{"formula": "Mo2 Nb1 S8 W1", "sg": "P1, #1", "case": "neutral Nb antisite on the Mo site (Nb_Mo) (site 1 of 2), 24-atom cell, chemical potentials of the pure elements", "xc": "PBE+D3(BJ)", "formation energy [eV]": -0.33}
{"formula": "S2 Se2 Sn1 Ti1", "sg": "Cm, #8", "case": "sheet, 1-layer-thick film", "xc": "DFT (PBE)", "density of states at the Fermi level [states/eV per atom]": 0.189}
{"formula": "Co1 Fe1(010) surface", "sg": "Cmmm, #65", "case": "6.0-Å-thick slab", "xc": "DFT (PBEsol)", "density of states within about 0.2 eV of the Fermi level [states/eV per atom]": 0.888, "spin polarisation near the Fermi level [%]": -57.23, "largest spin moment on one atom [μB]": 2.738}
{"formula": "Cd1 Mg1 O4 Zn2(010) surface", "sg": "Amm2, #38", "case": "7.9-Å-thick slab", "xc": "DFT (PBEsol)", "mean distance to the nearest neighbour [Å]": 1.908, "distance between the film's outermost nuclei [Å]": 6.927, "shortest distance between two atoms [Å]": 1.866}